When Ni2Fe2Co2Pd [Pm] (Pm configuration, 42% heteroatomic pairs) is calculated with DFT-r2SCAN (remark: doubtful: it includes the strain energy of another functional's geometry), the energy difference ΔE with respect to the Pm arrangement having 46% dissimilar-atom pairs is 1.633 meV/atom.